Simulation summary

formula, symmetry, system, method, remark, result
LiZn2GaS4, I-42m, -, DFT-HSE06, -, theoretical direct band gap 3.74 eV
Hf3Co2Si3, Cmcm, -, DFT-r2SCAN, -, middle principal plasma frequency normalised by the highest 0.94; solar absorptivity of a planar surface 49 %; visible light transmittance of a film 200 nm thick 0.00 %; LSPR quality factor −ε′/ε″ (λ = 555 nm) 0.00; optical reflectance for 555 nm light 47 %; reflectance difference between polarizations at 555 nm 5 points
Pd3Bi2S2, I213, -, DFT-r2SCAN, -, middle principal plasma frequency normalised by the highest 1; solar absorptivity of a planar surface 44 %; visible light transmittance of a film 200 nm thick 0.00 %; LSPR quality factor −ε′/ε″ (λ = 555 nm) 0.00; optical reflectance for 555 nm light 50 %; reflectance difference between polarizations at 555 nm 0 points
CdGaAsS, R3m, -, DD-r2SCANH with spin-orbit coupling, -, theoretical VBM–CBM gap 1.56 eV
B2 RhGa, Pm-3m, (211) face, DFT-r2SCAN, -, work function φ 4.70 eV
TaMoN, P4/nmm, -, DFT-r2SCAN, -, fraction of the positive contribution to thermal expansion canceled by modes with negative Grüneisen parameters at 300 K (r2SCAN) 0.00 %; r2SCAN full-QHA average linear CTE at 300 K 5.4 ×10⁻⁶ K⁻¹
Fe4Ti2O9, P1, -, r2SCAN+U, -, V/N 10.5 Å³/atom
KGaSb4, Pnma, -, DFT-HSE06, -, valence band complexity factor N_v*K* from HSE06 1.2; HSE06 hole effective mass along the lightest direction 0.21 m0; HSE06 hole effective mass along the heaviest direction 0.78 m0; minimum vertical separation between the two highest valence bands near the VBM (HSE06) 0.08 eV; assured p-type complexity factor at the HSE06 level 1.2; assured valence-band density of states effective mass at the HSE06 level 0.45 m0
AlNbO4, P2/c, -, "HSE06, of the electrons alone, at long wavelengths", -, birefringence 0.161; index of refraction (n) 2.085
RhIrB, Pnma, (100) face, DFT-r2SCAN, -, work function φ 5.68 eV
CuMg2InSe4, I-42m, "temperature: 600, bands: hse06, carriers: electrons, doping: 19", perturbation theory (r2SCAN), -, electronic dielectric constant supplied to AMSET 6.4
SrFeIrO6, P312, -, DFT-HSE06, -, theoretical VBM–CBM gap 1.36 eV
SrCu2GeS4, P3221, -, Boltzmann equation in r2SCAN, -, "Wigner coherence term as a fraction of the total lattice thermal conductivity at 300 K (r2SCAN, Boltzmann transport) 12.31 %; κ_ph anisotropy ratio (max/min, 300 K, r2SCAN-BTE) 1.07; minimum principal component of κ_ph(300 K) from the BTE at the r²SCAN level 1.66 W/m-K; average relative linewidth ⟨Γ/ω⟩ at 300 K from the r2SCAN phonon Boltzmann equation 4.26 %; orientationally averaged κ_lat at 300 K from r2SCAN 1.73 W/m-K"
Rb2Li2GeO4, P-1, -, DFT-r2SCAN, -, theoretical density 3.96 g/cm3; decomposition energy ΔE_d (compound minus competing phases) -29 meV/atom; energy of cohesion 4.20 eV per atom
Tl2Ag2GeTe4, P2/c, (10-1) face, r2SCAN+rVV10, perhaps lowered by a distortion, surface energy σ 0.21 J/m^2
CaZrSb, P4/nmm, -, DFT-r2SCAN, -, theoretical density 5.23 g/cm3; decomposition energy ΔE_d (compound minus competing phases) 17 meV/atom; energy of cohesion 4.35 eV per atom; total density of states (TDOS) at E_F 0.27 per eV per atom